HSE06 gives CuGeSiP3 (Cm, no. 8) an average volume per atom of 18.6 Å³ per atom.